Simulation summary

Formula  Space group  System  Method  Remark  Formation enthalpy [eV/atom]  measured
Hf2Zr3N5  I4/mmm  -  PBE  doubtful: it includes the strain energy of another functional's geometry  -1.72  -
Ca3 S1 Si1  P3m1  -  revPBE  -  -0.85  -
Al1 Ga2 La1 O6  R3  -  MACE-MPA-0 (machine-learned potential)  -  -2.60  -
gamma-Ge3N4  Fd-3m  -  PW91  -  0.07  Ge3N4 (phase not stated): formation enthalpy -15.7 kcal/mol (298 K)
Ga4 I7  R-3m  -  PBEsol  -  -0.51  -
Na3Ta2NbO9  P-3m1  -  PBE  -  -2.61  -
C3 Si2 Zr1  I-4m2  -  PET-OMat-S (machine-learned potential)  -  -0.05  -
FeCl2  -  sheet  PBEsol  -  -0.74  -
rock-salt strontium oxide  -  -  TPSS  -  -2.79  formation enthalpy -592 kJ/mol (NaCl type, 298 K)
F4 In2 Ni1  I4/mmm  -  r²SCAN+rVV10  not the ground state; doubtful: it includes the strain energy of another functional's geometry  -1.94  -
Mg2 O6 Ti1 Zr1  Pmm2  -  TPSS  doubtful: it includes the strain energy of another functional's geometry  -2.80  -